Simulation summary

crystal	symmetry	system	theory	remark	result
B2NP	R3m, #160	-	DFT-HSE06	-	theoretical minimum direct band gap 2.320 eV
BiNa2SbO6	R3, #146	Mg_{Na} (site 2 of 2), substituted fraction x = 1/8	DFT-PBE	-	theoretical largest energy gap near the Fermi level 1.912 eV; theoretical HOMO-LUMO energy gap ΔEHL 0.000 eV
Al4NiCo2Ir	P4/mmm, #123	Pd_{Ni}, substituted fraction x = 1/4	DFT-PBEsol	-	ΔE_sub -0.27 eV
Ba6HfTiO10	I-42m	-	PBE+U	doubtful	average electron effective mass 1.47 m_e